First-principles data

Formula & Symmetry & Functional & Remark & Mixing energy relative to Na2ZnSnS4 and Na2ZnSnSe4 in the I-42m structure [meV atom⁻¹] \\
\hline
SnZnNa2SeS3 & Cm & AM05+U & doubtful: it includes the strain energy of another functional's geometry & 2.526 \\